{"formula": "In3BP2As2", "sg": "Cm", "xc": "GGA-PBE", "ρ [g/cm^3]": 5.008, "average nearest-neighbor distance ⟨d_NN⟩ [Å]": 2.333, "lattice parameter a [Å]": 13.36, "unit cell dimension b [Å]": 4.012, "length of lattice vector c [Å]": 7.104, "lattice angle β of the conventional cell [deg]": 98.94}
{"formula": "SnC", "sg": "P63mc", "xc": "GGA-PBEsol", "ρ [g/cm^3]": 6.811, "average nearest-neighbor distance ⟨d_NN⟩ [Å]": 2.179, "lattice parameter a [Å]": 3.558, "length of lattice vector c [Å]": 23.25, "mean bond length between the Sn site and its 4 nearest neighbours [Å]": 2.179}
{"formula": "Hf2SSe2Te", "sg": "P3m1", "case": "ordered, space group P3m1, 30% unlike pairs", "xc": "PBE+D3(BJ)", "ρ [g/cm^3]": 7.587, "average nearest-neighbor distance ⟨d_NN⟩ [Å]": 2.655, "lattice parameter a [Å]": 3.718, "length of lattice vector c [Å]": 24.67}
{"formula": "Ag2Bi2S3Te3", "sg": "Cm", "xc": "GGA-PBE", "ρ [g/cm^3]": 5.973, "average nearest-neighbor distance ⟨d_NN⟩ [Å]": 2.628, "lattice parameter a [Å]": 10.30, "unit cell dimension b [Å]": 8.325, "length of lattice vector c [Å]": 8.108, "lattice angle β of the conventional cell [deg]": 117.1}